formula & space group & case & theory & remark & result \\
\hline
4H-SiC & P63mc & Fe on C's site, 4H polytype, quasi-cubic (k) C site, neutral, Fe relaxed off the site, like an interstitial beside a vacancy & r2SCAN & - & distance from Fe to Si (the 4th nearest Si among the neighbors of Fe and of its starting site) 2.70 Å; stretching force constant between Fe and Si (the 4th nearest Si among the neighbors of Fe and of its starting site) -2.9 eV/Å² \\
c-silicon & - & iron interstitial (Fe_i), charge +1, 3 unpaired electrons & r2SCAN & rough, as its electronic state depends on the k-points & distance from Fe to Si (the 8th to 10th nearest Si) 2.79 Å; stretching force constant between Fe and Si (the 8th to 10th nearest Si) 1.0 eV/Å² \\